Calculated properties

RPA@r2SCAN gives the niobium vanadium boride NbV3B4 (Cm) an excess enthalpy over a mechanical mixture of Cmcm NbB and Cmcm VB of 40.99 meV/atom.